Calculated properties

Calculations on AlSb (Pa-3) with DFT-r2SCAN yield a ΔH_f of -0.12 eV per atom. Experiment gives AlSb (F-43m) a formation enthalpy of -12.034 kcal/mol (298 K).

With DFT (LDA), we obtain for cubic GaN a hole effective mass m_h* harmonically averaged over directions of 0.362 m0. In experiments on GaN (hexagonal, P63mc), the hole mass is 0.6 m_e (298 K).

With DFT-PBEsol, we obtain for ZnNi2Si2 (C2/m) a ΔH_f of -0.31 eV per atom.

With DFT-r2SCAN, we obtain for NiNb5 (Cmmm) (+2% uniaxial strain along [001], other dimensions held) a computed band gap of 0.00 eV.